Within r²SCAN, the (0 0 1) face of monoclinic Ni7Nb2 [C2/m] (film 11.7 angstroms in thickness) is found to have an E_surf of 2.58 J m-2. monoclinic B3NPAs [Cm] was studied in r²SCAN, where its mean density of states in a window of roughly ±0.4 eV centred on EF equals 0.066 states/eV per atom.